{"formula": "Ga4ZnRh3Ca2", "sg": "P-4m2", "xc": "DFT-r2SCAN", "absorption of a small sphere in water (400 to 700 nm) [μm²/μm³]": 24, "absorption of a small sphere in water (700 to 1350 nm) [μm²/μm³]": 4.0}
{"formula": "AuPd8Ti2", "sg": "C2/m", "xc": "DFT-r2SCAN", "absorption of a small sphere in water (400 to 700 nm) [μm²/μm³]": 11, "absorption of a small sphere in water (700 to 1350 nm) [μm²/μm³]": 3.7}
{"formula": "Sn2Al4Ac3", "sg": "C2/m", "xc": "DFT-r2SCAN", "absorption of a small sphere in water (400 to 700 nm) [μm²/μm³]": 15, "absorption of a small sphere in water (700 to 1350 nm) [μm²/μm³]": 4.1}
{"formula": "Sr2Cu4AsP3", "sg": "P-4m2", "xc": "DFT-r2SCAN", "absorption of a small sphere in water (400 to 700 nm) [μm²/μm³]": 15, "absorption of a small sphere in water (700 to 1350 nm) [μm²/μm³]": 10}
{"formula": "Ca2ScPt2", "sg": "C2/c", "xc": "DFT-r2SCAN", "absorption of a small sphere in water (400 to 700 nm) [μm²/μm³]": 27, "absorption of a small sphere in water (700 to 1350 nm) [μm²/μm³]": 6.5}
{"formula": "Mg8Pd2Al", "sg": "C2/m", "xc": "DFT-r2SCAN", "absorption of a small sphere in water (400 to 700 nm) [μm²/μm³]": 10, "absorption of a small sphere in water (700 to 1350 nm) [μm²/μm³]": 1.9}
{"formula": "Y2Rh5SiB2", "sg": "P4/mbm", "xc": "DFT-r2SCAN", "absorption of a small sphere in water (400 to 700 nm) [μm²/μm³]": 13, "absorption of a small sphere in water (700 to 1350 nm) [μm²/μm³]": 6.2}
{"formula": "Ga4Rh3MgLa2", "sg": "P-4m2", "xc": "DFT-r2SCAN", "absorption of a small sphere in water (400 to 700 nm) [μm²/μm³]": 20, "absorption of a small sphere in water (700 to 1350 nm) [μm²/μm³]": 5.3}
{"formula": "GaPt2Ti3", "sg": "P4/mmm", "xc": "DFT-r2SCAN", "absorption of a small sphere in water (400 to 700 nm) [μm²/μm³]": 13, "absorption of a small sphere in water (700 to 1350 nm) [μm²/μm³]": 4.1}
{"formula": "Mn2SbAs", "sg": "P-6m2", "xc": "DFT-r2SCAN", "absorption of a small sphere in water (400 to 700 nm) [μm²/μm³]": 22, "absorption of a small sphere in water (700 to 1350 nm) [μm²/μm³]": 5.9}
{"formula": "Hf5NbRu6", "sg": "Immm", "xc": "DFT-r2SCAN", "absorption of a small sphere in water (400 to 700 nm) [μm²/μm³]": 9.8, "absorption of a small sphere in water (700 to 1350 nm) [μm²/μm³]": 4.9}
{"formula": "Sn3In2Mg4", "sg": "P-1", "xc": "DFT-r2SCAN", "absorption of a small sphere in water (400 to 700 nm) [μm²/μm³]": 6.2, "absorption of a small sphere in water (700 to 1350 nm) [μm²/μm³]": 1.7}